Calculated properties

We ran RPBE on r²SCAN geometries on Ge on Si's site in MoSi2 (space group I4/mmm) (remark: not checked against measurements; may not be converged with the cell's size) and found that its heat of solution of germanium (references: bulk Ge and bulk Si) is 0.70 eV.